Simulation summary

At the r²SCAN level, a Zn atom (neighbours O at 1.85 and 1.96 Å; H at 1.55 Å; nearest metal In at 3.24 Å; 1.55 Å from the defect) at interstitial H (charge -1; as H on metal; nearest metals Zn at 1.6 Å, In at 2.5 Å, Zn at 2.7 Å, Zn at 3.0 Å and In at 3.1 Å) in InGaZnO4 in a low-density amorphous state at 4.75 g/cm³ (remark: not checked against measurements; a learned potential made the glass; usually not the lowest form at this charge; includes a lasting rearrangement of the glass; without the cell's charged background, about 0.2 eV higher per unit of positive charge; with the core hole its sign may differ) shows a ΔE_B(Zn 1s, initial state) with respect to the pristine-film Zn average of 0.95 eV and a Zn 1s binding energy shift in the initial-state approximation, relative to the same atom without the defect of 0.40 eV.